c-BN, substitutional beryllium impurity at the boron site next to a nitrogen vacancy, charge -1, spin 1/2, about Cs symmetry, nucleus: B with 4 N at 1.56 to 1.57 Å, 2.5 Å from the atom with the most spin | DD-PBE0 on HSE06 geometries | isotropic component of the boron-11 hyperfine interaction 12.4 MHz | ¹¹B anisotropic hyperfine constant b (A∥ = a + 2b) 1.18 MHz | nuclear quadrupole coupling constant of ¹¹B -0.12 MHz | Voronoi atomic spin population ρ 0.012 electrons